First-principles data

[r²SCAN with semicore states] non-crystalline In–Ga–Zn oxide with [In]:[Ga]:[Zn] = 4:2:3, Ga atom (bonded to 4 O at 1.84 to 1.88 Å), quenched sample no. 3, free of defects (remark: such values missed their lab check; a learned potential made the glass): ⁷¹Ga QCC (C_Q) = 19.7 MHz
[r²SCAN+rVV10] GaAs(110), with one OH on each top Ga and one H on each top As, Cl atom (in Cl3Hf; bonded to Hf; Cl-Hf 2.43 Å; one of 2 alike) of the adsorbed product of the step O-H* + HfCl4 → O-HfCl3* + HCl, coverage 0.74 per nm² (remark: the surface is metastable, as it has a lower form; the product may have lower forms): height along the surface normal, measured from the adsorbate-free slab's topmost heavy atom = 1.9 angstrom
[HSE06 on r²SCAN geometries] 4H polytype of SiC (P6₃mc) in which nitrogen occupies 1.56% of the silicon sites (7.6×10²⁰ dopants per cm³), ordered neutral k-site dopants, 4 C neighbors, undoped-host lattice (r2SCAN), site sym. m, w/o SOC (remark: not checked against measurements; another form is close in energy, and other methods may prefer it): calculated occupied–unoccupied gap of the doped cell on the sampled k-grid = 1.436 eV
[optB88-vdW//rev-vdW-DF2] adsorbed OH on the (111) surface of nickel, surface cell area 0.85 nm² (remark: not checked against measurements; at best metastable in rev-vdW-DF2): integral formation energy per adsorbate at 14.2 nm⁻², H2O(g)/H2(g) references = 0.06 eV, integral formation energy per adsorbate at 15.3 nm⁻², H2O(g)/H2(g) references = 0.18 eV
[TASK] YPd2Si2 (space group I4/mmm) (remark: not checked against measurements): A_FS (sum of spin-up and spin-down) = 27.0 Å⁻², ⟨v_F⟩ = 7.80 ×10⁵ m/s, N(E_F) = 0.376 states/(eV atom)
[ωB97M-V//ωB97X-D3(BJ)] the gas-phase dissociative electron attachment e⁻ + NiCl2(PH3) → NiCl(PH3) + Cl⁻ (remark: not checked against measurements): minimum energy thermochemically required for the reaction at 0 K = -0.74 eV
[DFT (LDA)] bilayer of α-In2Se3-type Ga2S3 (fourfold side up) on α-In2Se3-type Ga2S3 (fourfold side down) in AbBcA AbCcA stacking, sites labeled bottom to top, uppercase for anions and lowercase for cations (remark: not checked against measurements): energy relative to AbBcA BcAaB stacking = 64.41 meV per unit cell, interlayer gap Δz between the interfacial atomic planes = 3.693 angstrom
[r²SCAN+rVV10] a free-standing (101) film of 5 cation layers cut from tetragonal (P42/nmc) ZrO2, indexed on a 3.6 × 3.6 × 5.2 Å cell, in-plane lattice relaxed, with areas as cut, bare (remark: not checked against measurements): lower principal in-plane strain from the bulk's lattice (positive if tensile) = -3.47 %, higher principal in-plane strain from the bulk's lattice (positive if tensile) = -2.32 %, energy gained by relaxing the in-plane lattice = 40.7 meV per cation
[ωB97M(2)//PBE0-D3(BJ)] gas-phase reaction NbEt5 + NH3 → NbEt4(NH2) + C2H6 (remark: not checked against measurements): ΔH(298 K) of reaction = -102.1 kJ/mol
[ωB97M-V//ωB97X-D3(BJ)] oxidative addition reaction Co(CO)3 + HCl → CoHCl(CO)3 in the gas phase (remark: this method missed its lab check on activation energies): ΔH‡ (298 K, doublet path, vs. separated reactants) = -5.5 kJ/mol
[r²SCAN on HSE06 geometries] GaN (gallium(III) nitride), chromium dopant on a gallium site (Cr_{Ga}), charge +1, spin 1, about C3v symmetry, nucleus: Ga with 4 N at 1.93 to 2.00 Å, 3.18 Å from the atom with the most spin, mean of 3 alike (remark: the isotropic part lacks core polarization; in a test radical the isotropic part was over 25% off the all-electron value): ⁶⁹Ga isotropic hyperfine coupling = 33.6 MHz, anisotropic part (A∥ − a_iso)/2 of the ⁶⁹Ga hyperfine interaction = 1.95 MHz
[DFT (r2SCAN)] Si (elemental silicon), zinc-arsenic pair (Zn_{Si}–As_{Si}), global-minimum configuration found for each charge state (remark: the spin is unsure; one charge would lose its carrier to a band): transition level ε(+/0) measured from the VBM = -0.11 eV, pressure coefficient of the energy separation from the VBM up to the (+1/0) level = -5 meV/GPa, linear pressure coefficient of E_CBM − ε(+1/0) = -13 meV/GPa
[ωB97M-V//ωB97X-D3(BJ)] gaseous AlEt2Cl, name: chlorodiethylaluminium (remark: not checked against measurements): adiabatic electron affinity EA_ad = 0.29 eV, negative-ion vertical detachment energy = 1.20 eV
[RPBE ΔSCF on r²SCAN+rVV10 geometries] bare, unpassivated NiSi(010) (space group No. 62, Pnma setting, b shortest), S atom (bonded to 2 H, and to 2 Ni of the surface) of intact adsorbed H2S, adsorbate coverage of 0.89 per nm² (remark: not checked against measurements; the thin slab distorts; the surface is metastable, as it has a lower form; at best metastable, as a reacted form is lower; a bond of the surface opens): ΔE_B(S 2p3/2) relative to S bound to 2 H in H2S(g), with the adsorbate-free work function φ added to the Fermi-referenced E_B = -1.35 eV
[PBEsol + Boltzmann transport with a constant mean free path] BaPd2Sb2 (space group I4/mmm, no. 139), relaxed using the r2SCAN functional (remark: the same calculation in r2SCAN missed its lab check; without dispersion, so weakly bound layers or chains may lie too far apart): ordinary R_H (B ∥ a, B → 0, 295 K) = 1.15 ×10⁻¹⁰ m³/C, normal Hall coefficient at 295 K in a weak magnetic field parallel to c (negative for n-type conduction) = -1.04 ×10⁻¹⁰ m³/C, ordinary ⟨R_H⟩ (295 K, B → 0, orientation average) = 0.418 ×10⁻¹⁰ m³/C
[rev-vdW-DF2 on r²SCAN+rVV10 geometries] Ir adatom on free-standing 1H-MoS2 monolayer with a MoS_3 vacancy cut from the upper face, one Mo removed with three of its S neighbours (remark: the same calculation in r2SCAN+rVV10 missed its lab check; the top is a crossing of two electronic states): E_TS (through-sheet penetration, free atom = 0) = -8.21 eV, saddle-point energy for permeation through the sheet, relative to an adatom on the pristine sheet = -4.76 eV
[DD-PBE0 on HSE06 geometries] HfZrO4 (space group Pc), La on Hf's site, polar orthorhombic phase, Hf and Zr in alternate (001) planes, charge 0, spin 1/2, about C1 symmetry, nucleus: Zr with 7 O at 2.05 to 2.23 Å, 3.18 Å from the atom with the most spin (remark: a lower, rearranged state exists; the defect's images may have set the spin's place; the isotropic part is numerically unsure by about 3 MHz; the isotropic part lacks core polarization): ⁹¹Zr isotropic hyperfine coupling constant = 4.85 MHz
[r²SCAN+rVV10] a-SiOCN containing 11 at.% H (Si40O40N18C10H14 cell), reaction Si-C + HF → Si-F + H-C of one molecule with one Si-C bond, at one 1.98 Å Si–C linkage selected for a low-energy final state, target Si bonded to 3 O and 1 C, leaving C to 2 H and 2 Si, with Si–C–X angles of 101°, 102° and 140° (remark: this method missed its lab check on reaction energies; the glass is a bond-switching model): reaction energy ΔE referenced to the isolated molecule and the bare glass, negative if favorable = -3.55 eV
[B2GP-PLYP-D3(BJ)//ωB97X-D3(BJ)] gaseous SiF3(OSiH3), name: trifluoro(siloxy)silane (remark: not checked against measurements): vertical ionization potential = 12.32 eV, adiabatic ionisation potential (AIP) = 11.21 eV
[RPBE-D3//r²SCAN+rVV10] Co(CO)3(NO) adsorbed on α-quartz SiO2(0001) with 9.7 geminal silanols per nm², coverage 0.70 per nm², intact (remark: the same calculation in r2SCAN+rVV10 missed its lab check): ΔE_ads (negative means binding) = -0.39 eV
[r²SCAN+rVV10] cluster of 4 Nb atoms on Cu(111), energetically preferred flat adsorption geometry: shortest Nb-Nb bond length in the cluster = 2.40 angstrom, distance to the nearest surface Cu atom = 2.54 angstrom, net atomic charge summed over the cluster, Bader method = 1.40 e, cluster net spin magnetic moment from Hirshfeld analysis = 0.0 μ_B, adhesion energy relative to the free cluster frozen in its supported geometry (positive = bound) = 9.33 eV
[PBE0-D3(BJ)] gas-phase reaction Hf(OMe)4(PMe3) → Hf(OMe)4 + PMe3 (remark: not checked against measurements): BDE at 298 K = 51.1 kJ/mol, entropy change of the reaction at 298 K and 1 bar = 143 J/(mol K)
[RPBE ΔSCF on r²SCAN+rVV10 geometries] 0.25 ML O(hcp)/Ru(0001)-(2×2), surface Ru atom (bonded to O and 9 Ru, and to O of the adsorbate; 1.1 Å below the adsorbate-free surface's top heavy atom; one of 6 alike) beside intact adsorbed RuO4, adsorbate coverage of 0.99 per nm² (remark: its lab check passed, but had no case like this; partly dissociated, with a bond stretched by over 18%; at best metastable, as a reacted form is lower): Ru 3d5/2 BE (vs. E_F, one-point calibration to experiment) = 280.23 eV, ΔE_B(Ru 3d5/2) relative to the substrate line = 0.24 eV
[r²SCAN+rVV10] P21/c monoclinic phase of Hf0.5Zr0.5O2 with B dopants at 12.5% of cation sites and charge-neutralizing O vacancies at 3.12% of sites, fully relaxed, single Hf14Zr14B4O62 SQS: mean Bader charge on B atoms = 2.43 e, mean Bader charge on Hf atoms = 2.72 e, mean Bader charge on Zr atoms = 2.68 e, mean Bader charge on O atoms = -1.38 e
[transition-state theory on r²SCAN+rVV10 (no better than guessing on published processes)] adsorbate-free TiN(100) paired with non-crystalline SiO2 bearing 4.1 OH per square nanometre, initial uptake of dichlorobis(cyclopentadienyl)hafnium with no inhibitor, 10 Pa precursor partial pressure (remark: this method missed its lab check on sticking probabilities; first steps on ideal surfaces, not a film's selectivity; one patch of a glass that a learned potential made; the limits are for a further step that takes 1 s or no time; the reference surface relaxed to a lower form; the slab has a lower form; this approach missed its lab check on selectivity; uptake on SiO2 may be too low; uptake on TiN(100) may be too low): log₁₀ of uptake rate on TiN(100) over SiO2 (lower limit, 150 °C) = -4.1, log₁₀ of uptake rate on TiN(100) over SiO2 (lower limit, 250 °C) = -1.3, log₁₀ of uptake rate on TiN(100) over SiO2 (lower limit, 350 °C) = -0.7, upper bound of the log10 uptake-rate ratio of TiN(100) to SiO2 at 150 °C = 2.0, upper bound of the log10 uptake-rate ratio of TiN(100) to SiO2 at 250 °C = 3.0, upper bound of the log10 uptake-rate ratio of TiN(100) to SiO2 at 350 °C = 3.6
[RPBE//r²SCAN+rVV10] Si0.5Ge0.5(100) with each Si–Ge dimer capped by OH at Si and H at Ge, alternating sides along the row, etch step (*Ge)(*GeH)(*Si)Si(OH) + HF(g) + H2O(g) → (*Ge)(*GeH)SiF(OH) + *SiH + H2O(g) (HF breaking the Si-Si back bond, with H2O as the proton's relay), reactant geometry at Si: r(Si–O) = 1.66, r(Si–Si) = 2.36, r(Si–Ge) = 2.40 and 2.47 Å, scissile bond 2.36 Å, A_cell = 1.22 nm² (remark: not checked against measurements; one random arrangement of the alloy; other bonds change too): ΣE(isolated products) − ΣE(isolated reactants) = -0.51 eV, reaction energy from separated reactants to adsorbed products = -0.48 eV, energy required to desorb the volatile reaction product = -0.03 eV
[LAK] Nb5Ga3 (space group I4/mcm), r2SCAN structure: resistivity–mean free path product for transport along a, constant-λ approximation = 31.8 ×10⁻¹⁶ Ω m², ρλ along the c axis at constant λ = 13.8 ×10⁻¹⁶ Ω m², ρ×λ figure of merit (constant mean free path, from the isotropic average of the conductivity tensor) = 22.1 ×10⁻¹⁶ Ω m²
[DFT (r2SCAN)] a-In-Ga-Zn-O (In:Ga:Zn = 2:1:3) containing an H_i defect, +1 charge, hydroxyl H on an O linked to Zn at 2.06, 2.07, 2.07 Å, next O at 1.69 Å from H (remark: a learned potential made the glass; this method's wavenumbers just missed their lab check): harmonic ν(O-H) = 3011 cm-1, d_O-H = 1.000 angstrom, net Bader charge of H = 0.61 e
[HSE06-D3(BJ)//r²SCAN+rVV10] clean Si(001)-2×1, with its top layer of P, neutral P atom on Si's site, 2.36 nm² cell (remark: r2SCAN+rVV10 missed its lab check; its electronic state is in doubt): ΔE(9→2), negative when favorable = 0.20 eV, energy of the atom in the third layer between the dimer rows relative to the ninth layer = 0.21 eV, segregation energy from layer 9 to layer 3 (beneath a dimer row), negative if favorable = -0.61 eV, fourth-layer segregation energy between the dimer rows, referenced to the ninth layer, negative if favourable = 0.08 eV, segregation energy from layer 9 to layer 4 (beneath a dimer row), negative if favorable = -0.40 eV, segregation energy to the 6th atomic layer from the 9th (negative = energetically favored) = -0.11 eV
[hybrid DFT (HSE06)] CsCl-type AlIr (remark: not checked against measurements): areal ballistic conductance for transport normal to the (001) plane = 0.287 ×10¹⁵ S/m², areal ballistic conductance for transport normal to the (110) plane = 0.278 ×10¹⁵ S/m², areal ballistic conductance for transport normal to the (111) plane = 0.278 ×10¹⁵ S/m², average Sharvin conductance per unit area over all plane orientations = 0.279 ×10¹⁵ S/m²
[r²SCAN with semicore states] non-crystalline In–Ga–Zn oxide with [In]:[Ga]:[Zn] = 1:2:1, O atom (bonded to 1 In and 3 Ga at 1.87 to 2.60 Å), quenched sample no. 2, free of defects (remark: such values missed their lab check; a learned potential made the glass): ¹⁷O quadrupole coupling constant (C_Q) = 5.11 MHz
[DFT (r2SCAN)] t-phase HfO2 (space group P42/nmc) with 6.25 cation% Ce, in-plane lattice fixed to the polar phase's (001) plane at -3% biaxial strain, most stable orientation of this phase, one Hf30Ce2O64 special quasirandom structure (remark: not checked against measurements): min(a_pc, b_pc, c_pc) = 4.906 angstrom, intermediate pseudocubic lattice parameter = 5.110 angstrom, length of the longest pseudocubic cell edge = 5.272 angstrom